We ran LAK ΔSCF on r²SCAN geometries on an added O atom (bonded to 5 Ti at 2.08 to 2.24 Å; in the electrode's outer plane against the amorphous HfO2) at O on N's site (in the electrode's outer plane against the amorphous HfO2) in a stack of a-HfO2/a-SiO2 between TiN(001) electrodes with 1.7 extra O atoms per nm² (remark: atoms' shifts narrowly missed their lab check; one small model of the interface; the stack has a lower, rebuilt form; the oxide's binding energies are probably too high) and found that its O 1s BE (vs. E_F, calibrated to one measured line) is 530.78 eV. When an O atom (bonded to C and Si, and to Si of the surface) of intact adsorbed Si(OEt)4 on dehydrated a-SiO2 surface carrying free OH groups (1.4 per nm²) alongside strained, exposed Si atoms (surface coverage 0.69 nm⁻²) is calculated with r²SCAN ΔSCF on r²SCAN+rVV10 geometries (remark: its lab check passed, but had no case like this; one small patch, and a learned potential made the glass; the surface is metastable, as it has a lower form; at best metastable, as a reacted form is lower), the O 1s core ionization energy (relative to the vacuum level of the surface with no adsorbate, calibrated using one experimental peak) is 539.84 eV, the O 1s binding energy shift relative to the substrate peak is 1.68 eV, the O 1s initial-state shift vs. the substrate line is 2.05 eV and the final-state relaxation term in BE(O 1s) − BE(substrate O 1s) is -0.37 eV. We ran HSE06 ΔSCF on r²SCAN+rVV10 geometries on a surface O atom (bonded to 3 Hf, and to S of the adsorbate; 1.0 Å below the adsorbate-free surface's top heavy atom) beside intact adsorbed SO2 on hydroxylated m-HfO2(-111) slab with 2.3 singly coordinated and 2.3 bridge-bonded OH groups per nm² of surface (surface coverage 0.76 nm⁻²) (remark: its lab check passed, but had no case like this) and found that its O 1s core ionization energy (relative to the vacuum level of the surface with no adsorbate, calibrated using one experimental peak) is 537.07 eV and its O 1s binding energy shift relative to the substrate peak is 1.87 eV. We ran PBEsol ΔSCF on r²SCAN+rVV10 geometries on a surface O atom (bonded to 3 Al, and to Hf of the adsorbate; 1.3 Å below the adsorbate-free surface's top heavy atom) beside intact adsorbed HfCl4 on hydroxylated α-Al2O3(1-102), with 4.1 terminal OH and 4.1 bridging OH per nm² (coverage 0.82 per nm²) (remark: its lab check passed, but had no case like this; a bond of the surface opens) and found that its O 1s core ionization energy (relative to the vacuum level of the surface with no adsorbate, calibrated using one experimental peak) is 535.33 eV and its O 1s binding energy shift relative to the substrate peak is -0.54 eV. When an O atom (in C2H6AlO; bonded to H and Al, and to La of the surface; accepting 2 H bonds from O) of the adsorbed product of the step O-AlEt2* + H2O → O-AlEt(OH)* + C2H6 (earlier: AlEt3 monomer binds at O-H and loses Et as C2H6) on hydroxylated hexagonal La2O3(0001), with 10.0 OH per nm² (coverage 0.83 per nm²) is calculated with HSE06 ΔSCF on r²SCAN+rVV10 geometries (remark: its lab check passed, but had no case like this; one of several forms of this termination; the surface is metastable, as it has a lower form; the product may have lower forms; a little less sure, as it converged slowly), the O 1s core ionization energy (relative to the vacuum level of the surface with no adsorbate, calibrated using one experimental peak) is 535.89 eV. We ran HSE06 ΔSCF on r²SCAN+rVV10 geometries on an O atom (in C5HF6O2; bonded to C, and to Y of the surface) of reacted hexafluoroacetylacetone (enol) (split into C5HF6O2 (on Y) and H (on O)) on C-type (bixbyite) Y2O3(111) without adsorbates (surface coverage 0.52 nm⁻²) (remark: its lab check passed, but had no case like this; other products may be lower; less sure, as electrons probably drifted into a level that the hole pulls down) and found that its O 1s core ionization energy (relative to the vacuum level of the surface with no adsorbate, calibrated using one experimental peak) is 537.37 eV and its O 1s binding energy shift relative to the substrate peak is 3.62 eV. When an O atom (bonded to C; one of 3 alike) of intact adsorbed W(CO)6 on adsorbate-free β-Si3N4(0001) (surface coverage 0.67 nm⁻²) is calculated with HSE06 ΔSCF on r²SCAN+rVV10 geometries (remark: its lab check passed, but had no case like this; the surface is metastable, as it has a lower form), the O 1s core ionization energy (relative to the vacuum level of the surface with no adsorbate, calibrated using one experimental peak) is 536.72 eV. When a surface O atom (bonded to 2 H and Zn; donating an H bond to O; 0.6 Å above the adsorbate-free surface's top heavy atom) beside intact adsorbed CO2 on (0001)-oriented wurtzite-phase ZnO, surface-hydroxylated to 5.6 bridging OH groups/nm² (surface coverage 0.92 nm⁻²) is calculated with HSE06 ΔSCF on r²SCAN+rVV10 geometries (remark: the slab has an unscreened polarization field; the slab's own field lowers the top's lines by roughly 0.2 eV against the substrate's; a bond of the surface opens), the O 1s core ionization energy (relative to the vacuum level of the surface with no adsorbate, calibrated using one experimental peak) is 536.54 eV and the O 1s binding energy shift relative to the substrate peak is 3.42 eV. When a surface O atom (bonded to 2 H and Ta; donating an H bond to O; 2.3 Å below the adsorbate-free surface's top heavy atom) beside the adsorbed product of the step O-Zr(C5H5)(NMe2)2* + H2O → O-Zr(C5H5)(NMe2)(OH)* + HNMe2 (earlier: ZrCp(NMe2)3 binds at O-H and loses NMe2 as HNMe2) on amorphous Ta2O5 bearing 4.7 OH groups per square nanometer (surface coverage 0.79 nm⁻²) is calculated with PBEsol ΔSCF on r²SCAN+rVV10 geometries (remark: its lab check passed, but had no case like this; one small patch, and a learned potential made the glass; the surface is metastable, as it has a lower form; the product may have lower forms), the O 1s core ionization energy (relative to the vacuum level of the surface with no adsorbate, calibrated using one experimental peak) is 538.63 eV and the O 1s binding energy shift relative to the substrate peak is 3.29 eV. We ran r²SCAN ΔSCF on r²SCAN+rVV10 geometries on a surface O atom (bonded to Ir, and to Ta of the adsorbate; 0.7 Å above the adsorbate-free surface's top heavy atom) beside intact adsorbed TaF5 on O-covered Ir(111) (0.25 ML, fcc sites, 2×2) (surface coverage 0.98 nm⁻²) (remark: its lab check passed, but had no case like this; a bond of the surface opens) and found that its O 1s binding energy (referenced to the Fermi level, calibrated to one measured line) is 529.16 eV. When a surface O atom (bonded to Si, and to Zr of the adsorbate; level with the adsorbate-free surface's top heavy atom) beside reacted Zr(NMe2)4 (turned into C8H25N4Zr (with H from the slab, on O)) on Si0.5Ge0.5(100) slab with one Si-bound OH and one Ge-bound H per dimer, alternating between the two sides of the row (surface coverage 0.82 nm⁻²) is calculated with r²SCAN ΔSCF on r²SCAN+rVV10 geometries (remark: its lab check passed, but had no case like this; one random arrangement of the alloy; other products may be lower), the O 1s core ionization energy (relative to the vacuum level of the surface with no adsorbate, calibrated using one experimental peak) is 534.64 eV. We ran LAK ΔSCF on r²SCAN geometries on an O atom (bonded to 3 Hf at 1.99 to 2.04 Å; 2.5 Å from the defect's centre; 4.7 Å into the amorphous HfO2 from the electrode's outer plane) at an O vacancy (3.8 Å into the amorphous HfO2 from the electrode's outer plane) in a stack of amorphous HfO2 capacitor with Ti3AlC(001) electrodes (remark: atoms' shifts narrowly missed their lab check; one small model of the interface; the stack's own moments are left out; the oxide's binding energies are probably too high) and found that its O 1s BE (vs. E_F, calibrated to one measured line) is 531.13 eV. When a surface O atom (bonded to H and Ge, and to Zr of the adsorbate; 0.1 Å above the adsorbate-free surface's top heavy atom) beside reacted ZrCl4 (split into Cl3HOZr (with OH from the slab, on O) and Cl (on Ge)) on (2×1)-reconstructed Ge(100) surface with one Ge–OH and one Ge–H per dimer, all Ge–OH on the same side of the row (surface coverage 0.78 nm⁻²) is calculated with r²SCAN ΔSCF on r²SCAN+rVV10 geometries (remark: its lab check passed, but had no case like this; other products may be lower), the O 1s core ionization energy (relative to the vacuum level of the surface with no adsorbate, calibrated using one experimental peak) is 536.99 eV. When an O atom (bonded to 4 Hf at 2.12 to 2.21 Å; 2.6 Å from the defect's centre; 4.6 Å into the monoclinic HfO2(001) from the electrode's outer plane) at an O vacancy (2.0 Å into the monoclinic HfO2(001) from the electrode's outer plane) in a stack of monoclinic HfO2(001) sandwiched between TaN(001) electrodes is calculated with r²SCAN ΔSCF (remark: atoms' shifts narrowly missed their lab check; one small model of the interface; the stack has a lower, rebuilt form; atoms move off their sites; the oxide's binding energies are probably too high), the O 1s BE (vs. E_F, calibrated to one measured line) is 532.29 eV. We ran PBEsol ΔSCF on r²SCAN+rVV10 geometries on a surface O atom (bonded to H and Zr, and to Mo of the adsorbate; 0.2 Å above the adsorbate-free surface's top heavy atom) beside intact adsorbed MoOCl4 on monoclinic ZrO2(-111) hydroxylated to 4.5 bridged OH groups/nm² (surface coverage 0.75 nm⁻²) (remark: its lab check passed, but had no case like this; a bond of the surface opens) and found that its O 1s core ionization energy (relative to the vacuum level of the surface with no adsorbate, calibrated using one experimental peak) is 536.44 eV and its O 1s binding energy shift relative to the substrate peak is 1.61 eV. We ran r²SCAN ΔSCF on r²SCAN+rVV10 geometries on an O atom (bonded to C; O-C 1.14 Å; one of 3 alike) of intact adsorbed Mo(CO)6 on bare β-Ga2O3(010) (coverage 0.73 per nm²) (remark: its lab check passed, but had no case like this; the surface is metastable, as it has a lower form) and found that its O 1s core ionization energy (relative to the vacuum level of the surface with no adsorbate, calibrated using one experimental peak) is 539.61 eV, its O 1s binding energy shift relative to the substrate peak is 3.27 eV, its O 1s initial-state shift vs. the substrate line is 2.91 eV and its final-state relaxation term in BE(O 1s) − BE(substrate O 1s) is 0.36 eV. When an O atom (bonded to 1 Si at 1.68 Å and 2 Hf at 2.06 to 2.17 Å; bonded to the added Si; 3.9 Å into the monoclinic HfO2(010) from the electrode's outer plane) at Si on Hf's site (3.2 Å into the monoclinic HfO2(010) from the electrode's outer plane) in a stack of Pt(111)/m-HfO2(010)/Pt(111) MIM stack is calculated with LAK ΔSCF on r²SCAN geometries (remark: atoms' shifts narrowly missed their lab check; one small model of the interface; atoms move off their sites; the oxide's binding energies are probably too high), the O 1s BE (vs. E_F, calibrated to one measured line) is 530.86 eV. When an O atom (bonded to 1 Pt at 2.05 Å and 2 Zr at 2.07 to 2.14 Å; 2.1 Å into the amorphous ZrO2 from the electrode's outer plane) in a stack of amorphous ZrO2 between Pt(111) electrodes is calculated with LAK ΔSCF on r²SCAN geometries (remark: atoms' shifts narrowly missed their lab check; one small model of the interface; the oxide's binding energies are probably too high), the O 1s BE (vs. E_F, calibrated to one measured line) is 529.14 eV. We ran PBEsol ΔSCF on r²SCAN+rVV10 geometries on a surface O atom (bonded to 2 Ti; 1.4 Å below the adsorbate-free surface's top heavy atom) beside intact adsorbed butanal on hydroxylated anatase TiO2(001), with 4.7 terminal OH per nm² (coverage 0.78 per nm²) (remark: the real surface's full reconstruction is left out; at best metastable, as a reacted form is lower; a bond of the surface opens) and found that its O 1s core ionization energy (relative to the vacuum level of the surface with no adsorbate, calibrated using one experimental peak) is 535.68 eV and its O 1s binding energy shift relative to the substrate peak is -0.01 eV. We ran PBEsol ΔSCF on r²SCAN+rVV10 geometries on an O atom (bonded to H and C, and to Rh of the surface) of intact adsorbed tBuOH on uncovered (111) face of rhodium (surface coverage 1.01 nm⁻²) (remark: its lab check passed, but had no case like this) and found that its O 1s binding energy (referenced to the Fermi level, calibrated to one measured line) is 532.56 eV. We ran PBEsol ΔSCF on r²SCAN+rVV10 geometries on an O atom (in ClMoO2; bonded to Mo, and to Ag of the surface) of the adsorbed product of the step MoO2Cl2 → MoO2Cl* + Cl* on bare Ag(111) (coverage 0.87 per nm²) (remark: its lab check passed, but had no case like this; the product may have lower forms) and found that its O 1s binding energy (referenced to the Fermi level, calibrated to one measured line) is 530.16 eV. We ran r²SCAN ΔSCF on r²SCAN+rVV10 geometries on a surface O atom (bonded to 2 Sn, and to Ga of the adsorbate; 0.7 Å below the adsorbate-free surface's top heavy atom) beside the adsorbed product of the step O-GaEt2* + H2O → O-GaEt(OH)* + C2H6 (earlier: GaEt3 binds at O-H and loses Et as C2H6) on hydroxylated rutile SnO2(110) with surface densities of 4.7 terminal and 4.7 bridging OH per nm² (surface coverage 0.78 nm⁻²) (remark: its lab check passed, but had no case like this; the product may have lower forms) and found that its O 1s core ionization energy (relative to the vacuum level of the surface with no adsorbate, calibrated using one experimental peak) is 536.13 eV, its O 1s binding energy shift relative to the substrate peak is 0.13 eV, its O 1s initial-state shift vs. the substrate line is -0.05 eV and its final-state relaxation term in BE(O 1s) − BE(substrate O 1s) is 0.18 eV.